Calculated properties

At the r2SCAN meta-GGA level, CsAuTeSe2 [C2/c] shows a mean atomic volume of 35.4 Å^3/atom. At the TPSS level, NbSn3S8 [#164] (at 1 GPa) shows a density of electronic states g(E) within roughly 0.4 eV on either side of the Fermi level of 0.294 states/eV per atom.